Al(EtCp)Cl adsorbed on Al/Ir-terminated IrAl(110) by rev-vdW-DF2 => minimum adsorbate–surface Al–Ir distance 2.52 Å, nearest-neighbour distance from adsorbate Al to surface Al 2.55 Å, minimum adsorbate–surface C–Ir distance 2.22 Å, minimum adsorbate–surface C–Al distance 2.31 Å, longest intra-adsorbate C-C bond length 1.53 Å, d_Al–C of the adsorbed species 2.19 Å